DFT results

* (001) tetragonal germanium dioxide surface [I4_1/amd, #141], t_film = 9.1 Å: DFT-PBEsol surface energy 1.9 J/m2
* gallium bismuthide, thin film exposing the (110) face, with a thickness of about 13 Å: rVV10 work function 4.3 eV